Computed values

With DFT-r2SCAN, we obtain for triclinic In3Y3Se2S4 in P1, no. 1 a ΔEf of -1.59 eV/atom.
With DFT-HSE06, we obtain for orthorhombic NbGaO4 in Pnc2, no. 30 a ΔEf of -2.45 eV/atom.
Calculations on MgPb2SSe2 in P3m1 with PET-OMat-S (machine-learned potential) yield a ΔEf of -0.76 eV/atom.
Calculations on hexagonal ZnPtZr in P-62m, no. 189 with SG4 (remark: doubtful: it includes the strain energy of another functional's geometry) yield a ΔEf of -0.80 eV/atom.
With r2SCAN+D3(BJ), we obtain for monoclinic ZrHfS2Te2 in Cm, no. 8 a ΔEf of -1.45 eV/atom.
Calculations on LaCu3Ge2 in P63/mmc with DFT-HSE06 (remark: doubtful: it includes the strain energy of another functional's geometry) yield a ΔEf of -0.41 eV/atom.
Calculations on orthorhombic Pd2MgCa2 in Immm, no. 71 with DFT-HSE06 (remark: doubtful: it includes the strain energy of another functional's geometry) yield a ΔEf of -0.74 eV/atom.
With PET-OMat-S (machine-learned potential), we obtain for Au3TaSe2S2 in Cmm2 a ΔEf of -0.35 eV/atom.
With DFT-HSE06, we obtain for monoclinic Nb2La2CaBa3O12 in Pm, no. 6 a ΔEf of -3.15 eV/atom.
Calculations on rhombohedral Al6PtLa2Si4 in R-3m, no. 166 with DFT-PBEsol yield a ΔEf of -0.55 eV/atom.
Calculations on tetragonal Ni5Rh2Ir in I4/mmm, no. 139 with DFT-PBEsol yield a ΔEf of 0.04 eV/atom.
With DFT-r2SCAN, we obtain for orthorhombic Pt3AlCu2Ti4 in Amm2, no. 38 (remark: doubtful: it includes the strain energy of another functional's geometry) a ΔEf of -0.64 eV/atom.
With DFT-r2SCAN, we obtain for ZrTiGeSi3 in C2 a ΔEf of -0.46 eV/atom.
Calculations on hexagonal Ga2IrBa in P63/mmc, no. 194 with SG4 (remark: doubtful: it includes the strain energy of another functional's geometry) yield a ΔEf of -0.47 eV/atom.
With DFT-PBEsol, we obtain for BeZn3Se4 in R3m a ΔEf of -0.67 eV/atom.
Calculations on monoclinic Ti2HfN3 in C2/m, no. 12 with MACE-MPA-0 (machine-learned potential) yield a ΔEf of -1.78 eV/atom.